Calculated properties

compound & space group & system & theory & remark & result \\
\hline
intermetallic Pd$_{5}$CuIn$_{2}$ & Pbam & point defect Ag$_{\mathrm{Cu}}$, 1-in-4 replacement & HSE & - & DOS near E$_{F}$ (about ±0.4 eV) 0.237 states/eV per atom \\
CaAuAl2 & Cmcm & - & TM & - & DOS near E$_{F}$ (about ±0.4 eV) 0.321 states/eV per atom \\
intermetallic TaZn$_{3}$ & P6$_{3}$/mmc & - & vdW-DF3-opt1 & - & DOS near E$_{F}$ (about ±0.4 eV) 0.373 states/eV per atom \\
indium monobismuthide (InBi) & P$\bar{6}$m2 & point defect Sn$_{\mathrm{In}}$, 1-in-18 replacement & DFT-LDA & doubtful: the cells may differ in a second way, such as a distortion that only some of them made, so their differences needn't come from the stated change & DOS near E$_{F}$ (about ±0.4 eV) 0.507 states/eV per atom \\
intermetallic Ba$_{5}$Sr$_{4}$Ca$_{4}$ & P$\bar{1}$ & point defect Ba$_{\mathrm{i}}$ (q = 0), 26-atom supercell & HISS & doubtful: the cells may differ in a second way, such as a distortion that only some of them made, so their differences needn't come from the stated change & DOS near E$_{F}$ (about ±0.4 eV) 1.130 states/eV per atom \\
intermetallic Ag$_{4}$CuIn$_{3}$ & P3m1 & point defect Va$_{\mathrm{Cu}}$ (q = 0), 32-atom supercell & HSE & doubtful & DOS near E$_{F}$ (about ±0.4 eV) 0.253 states/eV per atom \\
L12 Ni$_{3}$Pt & Pm$\bar{3}$m & point defect W$_{\mathrm{Pt}}$, 1-in-8 replacement & r2SCAN+rVV10 & - & DOS near E$_{F}$ (about ±0.4 eV) 1.153 states/eV per atom; spin polarisation of the electronic states near the Fermi level -57.97 %; M$_{tot}$ per cell 17.4 Bohr magnetons; maximum local spin moment 0.812 Bohr magnetons \\
C38-type manganese aluminum germanide & - & point defect Li$_{\mathrm{Al}}$, 1-in-8 replacement & BEEF-vdW & - & DOS near E$_{F}$ (about ±0.4 eV) 0.370 states/eV per atom; spin polarisation of the electronic states near the Fermi level 5.00 %; M$_{tot}$ per cell 15.97 Bohr magnetons; maximum local spin moment 2.117 Bohr magnetons \\
FeCd$_{4}$OSe$_{4}$ & I$\bar{4}$ & point defect Va$_{\mathrm{Cd}}$ (q = 0), 30-atom supercell & DFT-LDA & - & DOS near E$_{F}$ (about ±0.4 eV) 0.338 states/eV per atom; spin polarisation of the electronic states near the Fermi level -66.88 %; M$_{tot}$ per cell 14 Bohr magnetons; maximum local spin moment 3.578 Bohr magnetons \\
intermetallic CrPt$_{2}$Ni & P4/mmm & point defect W$_{\mathrm{Cr}}$, 12.5% W doping & r²SCAN & - & DOS near E$_{F}$ (about ±0.4 eV) 0.897 states/eV per atom; spin polarisation of the electronic states near the Fermi level 25.40 %; M$_{tot}$ per cell 27.76 Bohr magnetons; maximum local spin moment 3.184 Bohr magnetons \\
intermetallic NiCu & P6$_{3}$/mmc & point defect Va$_{\mathrm{Ni}}$ (q = 0), 36-atom supercell & r²SCAN & doubtful & DOS near E$_{F}$ (about ±0.4 eV) 0.947 states/eV per atom; M$_{tot}$ per cell 5.924 Bohr magnetons \\
intermetallic BaSrPt$_{2}$In$_{4}$ & P$\bar{1}$ & - & GGA-PBEsol & - & DOS near E$_{F}$ (about ±0.4 eV) 0.428 states/eV per atom; energy relative to the composition-weighted average of BaPtIn$_{2}$ and SrPtIn$_{2}$ in their Cmcm forms 4.032 meV atom⁻¹ \\
intermetallic CrCuAl & P4/nmm & point defect Va$_{\mathrm{Cu}}$ (q = 0), 24-atom supercell & r2SCAN+rVV10 & - & DOS near E$_{F}$ (about ±0.4 eV) 0.437 states/eV per atom \\
Ti2Ir6B & P4/mmm & neutral Ir vacancy (13-fold site), 36-atom cell & HSE & - & DOS near E$_{F}$ (about ±0.4 eV) 0.291 states/eV per atom \\
Li2CdCoN2 & Cm & - & r²SCAN & doubtful: a missing or small moment may come from starting with too little spin, or none & DOS near E$_{F}$ (about ±0.4 eV) 0.444 states/eV per atom; G$_{Hill}$ 32.25 GPa; E$_{VRH}$ 84.28 GPa \\
MgHf12In3 & P4/mmm & - & r2SCAN+SOC & - & DOS near E$_{F}$ (about ±0.4 eV) 0.828 states/eV per atom \\
Sc2Ni5Cu5 & Pmmm & - & GGA-PBEsol & - & DOS near E$_{F}$ (about ±0.4 eV) 0.726 states/eV per atom \\
intermetallic Ni$_{6}$InSn & P$\bar{6}$m2 & point defect Pd$_{\mathrm{Ni}}$ (site 2 of 2), 1-in-18 replacement & r2SCAN-L & - & DOS near E$_{F}$ (about ±0.4 eV) 1.082 states/eV per atom \\
intermetallic Nb$_{3}$Co$_{8}$Al & P3m1 & point defect Co$_{\mathrm{Nb}}$ (q = 0) (next to 1 Al, 12 Co and 3 Nb), 36-atom supercell & EV93 & - & DOS near E$_{F}$ (about ±0.4 eV) 1.262 states/eV per atom; spin polarisation of the electronic states near the Fermi level -23.47 %; M$_{tot}$ per cell 20.74 Bohr magnetons; maximum local spin moment 1.463 Bohr magnetons \\
ytterbium nickel germanide (YbNi$_{2}$Ge$_{2}$) & I4/mmm & point defect B$_{\mathrm{i}}$ (q = 0), 25-atom supercell & r2SCAN+rVV10 & doubtful: the average over energy may be far from the value at the Fermi level itself, and can even change the other way & DOS near E$_{F}$ (about ±0.4 eV) 2.303 states/eV per atom \\
vanadium metal (V) & Im$\bar{3}$m & point defect Lu$_{\mathrm{V}}$, 1-in-32 replacement & HSE & - & DOS near E$_{F}$ (about ±0.4 eV) 0.982 states/eV per atom \\
2H-niobium(IV) selenide & - & - & GFN1-xTB (tight binding) & doubtful: it relaxed to a cell whose proportions differ from the given one's by over 8% & DOS near E$_{F}$ (about ±0.4 eV) 1.122 states/eV per atom \\
intermetallic Sr$_{5}$Pd$_{2}$Ag & Fmmm & - & r2SCAN+SOC & - & DOS near E$_{F}$ (about ±0.4 eV) 0.583 states/eV per atom \\
lanthanum silver aluminum germanide (LaAgAl$_{4}$Ge$_{2}$) & R$\bar{3}$m & point defect Va$_{\mathrm{Ge}}$ (q = 0), 32-atom supercell & r²SCAN & - & DOS near E$_{F}$ (about ±0.4 eV) 0.259 states/eV per atom \\
MgW2O6 & Pmn21 & - & r2SCAN+SOC & - & DOS near E$_{F}$ (about ±0.4 eV) 0.322 states/eV per atom \\
intermetallic TaCo$_{5}$Cu$_{2}$ & I4/mmm & - & GGA-PBEsol & doubtful: it relaxed to a cell whose proportions differ from the given one's by over 8% & DOS near E$_{F}$ (about ±0.4 eV) 1.267 states/eV per atom; spin polarisation of the electronic states near the Fermi level -46.42 %; maximum local spin moment 1.103 Bohr magnetons \\
silver copper iodide (AgCu$_{2}$I$_{4}$) & I$\bar{4}$ & - & HISS & - & DOS near E$_{F}$ (about ±0.4 eV) 0.604 states/eV per atom \\
intermetallic Ga$_{7}$Al$_{3}$ & P$\bar{1}$ & point defect Va$_{\mathrm{Ga}}$ (q = 0) (site 1 of 4), 30-atom supercell & HSE & - & DOS near E$_{F}$ (about ±0.4 eV) 0.352 states/eV per atom \\
lanthanum iridium indium arsenide (La$_{2}$Ir$_{4}$InAs$_{3}$) & P$\bar{4}$m2 & - & r²SCAN & - & DOS near E$_{F}$ (about ±0.4 eV) 0.473 states/eV per atom \\
L12 TiCo3 & Pm-3m & - & r²SCAN & doubtful & DOS near E$_{F}$ (about ±0.4 eV) 0.747 states/eV per atom; spin polarisation of the electronic states near the Fermi level -89.71 %; maximum local spin moment 1.281 Bohr magnetons \\
intermetallic Mg$_{6}$InGa$_{5}$ & C2/m & point defect Ga$_{\mathrm{i}}$ (q = 0), 24-atom supercell & TM & - & DOS near E$_{F}$ (about ±0.4 eV) 0.357 states/eV per atom \\
Hf$_{4}$S$_{5}$Se$_{2}$Te & Cm & point defect Va$_{\mathrm{S}}$ (q = 0) (site 2 of 5), 24-atom supercell & HSE06+D3(BJ) & - & DOS near E$_{F}$ (about ±0.4 eV) 0.204 states/eV per atom \\